formula & space group & theory & result \\
\hline
ordered Hf0.5Ti0.5Ru & Fm-3m, #225 & PBEsol & line resistivity at 8 nm linewidth and 300 K (square cross-section) 44.0 μΩ·cm \\
ordered LiMg0.5Cd0.5 & Fm-3m, #225 & PBEsol & line resistivity at 8 nm linewidth and 300 K (square cross-section) 17.3 μΩ·cm; phonon-limited mass resistivity at 300 K 27.8 μΩ cm g/cm³ \\
Li2MgIrSi & R3m, #160 & PBEsol & line resistivity at 8 nm linewidth and 300 K (square cross-section) 19.5 μΩ·cm \\
In2TaSe2 & R3m, #160 & PBEsol & line resistivity at 8 nm linewidth and 300 K (square cross-section) 41.6 μΩ·cm \\